Within r2SCAN, ZrCoSi [Pnma] (remark: without LO-TO splitting) is found to have a highest optical phonon frequency at Γ of 411 cm^-1.

AgAlSbS4 [Imma] was studied in r2SCAN (remark: has imaginary modes; without LO-TO splitting), where its highest optical phonon frequency at Γ equals 377 cm^-1.

Sr3Mg2Cu2As4 [P-3m1] was studied in r2SCAN (remark: without LO-TO splitting), where its highest optical phonon frequency at Γ equals 290 cm^-1.

EuCuSeF [P4/nmm] was studied in r2SCAN (remark: without LO-TO splitting), where its highest optical phonon frequency at Γ equals 299 cm^-1.